DFT results

Formula  Space group  System  Method  Result  observed
Bi2O2Se  I4/mmm  +1.6% biaxial strain in the (110) plane  RPBE  E_strain 4.138 meV atom⁻¹; mean biaxial stress (tension positive) 1.956 GPa  -
ordered Zr0.25Ti0.75O2  C222, #21  -  GFN1-xTB (tight binding)  calculated Eg^dir 1.732 eV  -
TaZrYLu  Pmm2, #25  under 8 GPa  PW91  D(E) averaged from about 0.2 eV below to about 0.2 eV above EF 0.923 states/eV per atom; avg. Fermi velocity vF 2.738 10⁵ m/s  -
AlGa6As6Sb  Cm, #8  under 4 GPa  GGA-PBEsol  first-shell Al bond distance (max.) 2.564 Å; volume strain εV -5.098 %  -
tantalum disilicide (TaSi2)  Fm-3m, #225  -  GGA-PBEsol  E_f 0.40 eV/atom  TaSi2 (C40, P6222): formation enthalpy -27.7 kcal/mol (298 K)
AlGaO3  R-3c, #167  -  MACE-MPA-0+D3(BJ) (machine-learned potential)  cell volume per atom 9.3 Å^3/atom  -
MoNbN2  P-3m1, #164  biaxially strained by -2.4% in the (10-10) plane  PET-MAD-S 1.6 (machine-learned potential)  E_strain 22.97 meV atom⁻¹; mean biaxial stress (tension positive) -14.66 GPa  -
Y2GaAlN4  P3m1  at 3 GPa  r²SCAN+rVV10  hole effective mass mh* harmonically averaged over directions 2.496 m_0  -